- CH2CO adsorbate on Mo(321): detailed balance with unit sticking on rev-vdW-DF2 (remark: this method missed its lab check on binding energies) common logarithm of the desorption rate coefficient k_des in s⁻¹ at 200 °C -13.7, common logarithm of the desorption rate coefficient k_des in s⁻¹ at 300 °C -8.2, common logarithm of the desorption rate coefficient k_des in s⁻¹ at 400 °C -4.3
- CO adsorbate on Ru(10-15): detailed balance with unit sticking on rev-vdW-DF2 (remark: this method missed its lab check on binding energies) common logarithm of the desorption rate coefficient k_des in s⁻¹ at 200 °C -6.0, common logarithm of the desorption rate coefficient k_des in s⁻¹ at 300 °C -2.1, common logarithm of the desorption rate coefficient k_des in s⁻¹ at 400 °C 0.7
- SiHF3 on the Mo/Si-terminated (110) surface of tetragonal MoSi2: detailed balance with unit sticking on rev-vdW-DF2 (remark: this method missed its lab check on binding energies) common logarithm of the desorption rate coefficient k_des in s⁻¹ at 200 °C 4.7, common logarithm of the desorption rate coefficient k_des in s⁻¹ at 300 °C 6.7, common logarithm of the desorption rate coefficient k_des in s⁻¹ at 400 °C 8.0